Simulation summary

alpha-cristobalite SiO2 (101) surface carrying 4.9 × 10¹⁴ single silanols/cm², band of the antisymmetric C-H stretch of CH3 bonded to Al (4 modes per cell) at the reacting site after the step O-SiMe3* + AlMe3 → O-AlMe2* + SiMe4 (earlier: SiMe3(NMe2) binds at O-H and loses NMe2 as HNMe2), 1.6 nm² cell
functional: r²SCAN+rVV10
remark: such values missed their lab check in r2SCAN+rVV10; the product may have lower forms
harmonic frequency ω of the band's lowest-frequency mode: 3051 cm-1
harmonic vibrational frequency of the band's highest mode: 3068 cm-1